Simulation summary

orthorhombic Pd5Zn2Al (Pbam) by DFT (r2SCAN) → formation energy -0.65 eV/atom
cubic SrNbO3 by DFT (r2SCAN) → field gradient Vzz (Sr) 0.00 ×10²¹ V/m², field gradient Vzz (Nb) 0.00 ×10²¹ V/m², field gradient Vzz (O) -0.46 ×10²¹ V/m², field gradient's asymmetry (O) 0.00, quadrupole coupling size (O) 0.288 MHz, highest NQR line (O) 0.086 MHz
Pd2HfIn (Fm-3m) by DFT (r2SCAN) → wavelength (dip in reflectance) 530 nm, reflectance (dip in reflectance) 30 %
Y3MnRh8 (R3m) by DFT (r2SCAN) → nearest neighbours (Rh–Rh) 2.60 Å, nearest neighbours (Mn–Rh) 2.97 Å, nearest neighbours (Y–Rh) 2.97 Å
monoclinic Sr2ScZrAs4 (P2/m) by r2SCAN+rVV10 → colour CIELAB (L*) 67, colour CIELAB (a*) -3, colour CIELAB (b*) 11, colour CIELAB (C*) 11
rhombohedral Na3LiAg4Cl8 (R-3m) by DFT (r2SCAN) → energy above hull 18 meV/atom, cohesive energy 3.02 eV/atom, density 3.88 g/cm³
hexagonal YNi2In3 (P6/mmm) by DFT (r2SCAN) → plasma frequency 4.98 eV, rms Fermi velocity 6.06 ×10⁵ m/s, resistivity times mean free path 12.7 ×10⁻¹⁶ Ω m², lowest plasma frequency 4.93 eV, highest plasma frequency 5.07 eV, resistivity times mean free path along best axis 12.2 ×10⁻¹⁶ Ω m²
orthorhombic Ti4Pd5Al (Pmmm) by DFT (r2SCAN) → plasma frequency 3.62 eV, rms Fermi velocity 3.40 ×10⁵ m/s, resistivity times mean free path 14.0 ×10⁻¹⁶ Ω m², lowest plasma frequency 2.03 eV, highest plasma frequency 4.42 eV, resistivity times mean free path along best axis 9.95 ×10⁻¹⁶ Ω m²
orthorhombic CaFe2AsN (Cmcm) by r2SCAN + spin-orbit coupling → orbital moments (spins along b, Fe) 0.063 μB, orbital moments (spins along a, Fe) 0.032 μB
triclinic NaTl2CuF8 (P-1) by DFT (r2SCAN) → volume 13.8 Å³/atom
cubic NbFe4Cu (F-43m) by DFT (r2SCAN) → interband ε2 (0.5 eV) 50, interband ε2 (0.75 eV) 65, interband ε2 (1 eV) 55, interband ε2 (1.25 eV) 49, interband ε2 (1.5 eV) 33, interband ε2 (2 eV) 30
tetragonal Ca2PdPt3Sn4 (P-4m2) by DFT (r2SCAN) → plasma frequency 4.78 eV, rms Fermi velocity 6.87 ×10⁵ m/s, resistivity times mean free path 15.2 ×10⁻¹⁶ Ω m², lowest plasma frequency 3.21 eV, highest plasma frequency 5.39 eV, resistivity times mean free path along best axis 11.5 ×10⁻¹⁶ Ω m²